According to r2SCAN, ErAl3C3 (P6_3/mmc) has a bulk-to-shear modulus ratio of 1.14, a longitudinal elastic wave velocity (v_l) of 8.25 km s⁻¹, a S-wave velocity V_S of 5.25 km s⁻¹, a mean acoustic wave velocity of 5.77 km s⁻¹, a Debye temperature of 744 K and a lower limit of lattice thermal conductivity of 2.0 W/m-K.

At the r2SCAN+rVV10 level, Ba3B2Se6 (C2/m) shows a bulk-to-shear modulus ratio of 2.81, a longitudinal elastic wave velocity (v_l) of 3.08 km s⁻¹, a S-wave velocity V_S of 1.51 km s⁻¹, a mean acoustic wave velocity of 1.70 km s⁻¹, a Debye temperature of 163 K and a lower limit of lattice thermal conductivity of 0.36 W/m-K.

At the r2SCAN level, UPSe (P4/nmm) (remark: metallic, and in good metals electrons carry most of the heat) shows a bulk-to-shear modulus ratio of 1.82, a longitudinal elastic wave velocity (v_l) of 4.10 km s⁻¹, a S-wave velocity V_S of 2.31 km s⁻¹, a mean acoustic wave velocity of 2.57 km s⁻¹, a Debye temperature of 274 K and a lower limit of lattice thermal conductivity of 0.62 W/m-K.

At the r2SCAN level, Sn8O5(PO4)2 (C2/m) shows a bulk-to-shear modulus ratio of 1.24, a longitudinal elastic wave velocity (v_l) of 3.34 km s⁻¹, a S-wave velocity V_S of 2.08 km s⁻¹, a mean acoustic wave velocity of 2.29 km s⁻¹, a Debye temperature of 269 K and a lower limit of lattice thermal conductivity of 0.65 W/m-K.